compound	space group	method	result
CoCr₂VAs₃	C2/m, #12	r²SCAN+rVV10	density 6.87 g/cm3; cohesive energy 4.14 eV/atom; density of states at the Fermi level 0.399 per eV per atom
Zn2Ru2O5	P1	r2SCAN	density 6.71 g/cm3; signed distance to the hull of all other phases (positive above) 114 meV atom⁻¹; cohesive energy 4.51 eV/atom; density of states at the Fermi level 0.22 per eV per atom